Computed values

At the rigid-ion Morse (force field) level, monoclinic Sn3GeO8 [P2/m] shows a compression modulus of 229 GPa.
At the PBE level, W3VSe6Te2 [P3m1] shows a total magnetic moment per atom of 0.07 μB/atom.
According to GW (G0W0@PBEsol), ReO3-type aluminium fluoride (started as Pm-3m) has a calculated minimum direct energy gap of 13.06 eV. Experiment gives AlF3 (R-3c) a band gap of 11.0 eV (approximate value).
At the mBJ level, orthorhombic ZnMgO2 [Pmn21] (+3% uniaxial strain along [010], other dimensions held) (remark: doubtful) shows a directionally averaged hole effective mass (harmonic mean) of 1.341 m_0.
At the PBE+D3(BJ) level, BiSbSeTe2 [Cm] (-0.8% uniaxial strain along [100]) shows a strain energy per atom of 0.206 meV atom⁻¹ and a stress along the uniaxial loading direction (positive for tension) of -0.262 GPa.
At the PBEsol level, ScAlO3 [R32] (on the lattice of GaAlO3) shows a directionally averaged hole effective mass (harmonic mean) of 2.401 m_0.
At the MACE-MPA-0+D3(BJ) (machine-learned potential) level, hexagonal MoWS2Se2 [P-6m2] (-3% biaxial strain in the (0001) plane) shows an average volume per atom of 18.4 A^3/atom.
According to r2SCAN, tetragonal Cd2SSe [P-4m2] has a calculated minimum direct energy gap of 1.215 eV.
At the r2SCAN level, Cu3Au-type InPt3 shows an E_form of -0.43 eV per atom.
According to PBE, cubic In2Au [Fm-3m] has a compression modulus of 55 GPa.
According to LDA, monoclinic SnGe2Si3N8 [C2/m] (+3.6% uniaxial strain along [100]) has a strain energy per atom of 16.71 meV atom⁻¹ and a stress along the uniaxial loading direction (positive for tension) of 15.08 GPa.
At the r2SCAN level, B2 AlPd (at 5 GPa) (remark: without LO-TO splitting) shows a top zone-centre optical mode of 256 1/cm.
At the SevenNet-0 (machine-learned potential) level, monoclinic AlBiO3 [C2/m] shows an E_form of -1.97 eV per atom.
According to HSE06, hexagonal GaSc5N6 [P-6m2] has a calculated minimum direct energy gap of 2.602 eV.
At the PBEsol0 level, LuAlGa2O6 [Cm] shows a calculated energy band gap of 5.02 eV.
At the r2SCAN level, orthorhombic AlInGaN3 [Imm2] shows a calculated energy band gap of 1.87 eV.
At the PBE level, MgB2SnO6 [R-3] shows a lowest zone-center optical phonon frequency (negative if imaginary) of 207.8 1/cm, a ⟨ε∞⟩ of 3.382, a mean long-wavelength refractive index of 1.839 and an extraordinary minus ordinary refractive index of -0.157.
According to PET-MAD-S 1.6 (machine-learned potential), orthorhombic NbTa5C6 [Pmmm] (remark: without LO-TO splitting) has a top zone-centre optical mode of 585 1/cm.
At the PET-MAD-S 1.6 (machine-learned potential) level, In2NP [R3m] shows an average volume per atom of 20.3 A^3/atom.
At the revPBE level, a sheet of SnSe2 shows an E_vac − E_VBM of 6.02 eV.
At the PBEsol level, trigonal ZrHf2C2N [P-3m1] shows a ρ of 11.09 g/cm³, a mean NN distance of 2.273 Å, a lattice parameter a of 3.248 Å, a c of 7.965 Å and an average nearest-neighbor distance at the 6-coordinate Zr site of 2.338 Å.
At the GFN1-xTB (tight binding) level, tetragonal HfSi4C3Ge2 [I-4m2] (remark: doubtful: it relaxed to a cell whose proportions differ from the given one's by over 8%) shows a compression modulus of 130 GPa.
According to LDA, a sheet of TlGaSSe has a calculated minimum direct energy gap of 1.374 eV.
At the PBE level, a two-dimensional structure of SnSb2Te4 shows an electron affinity (EA) of 4.31 eV.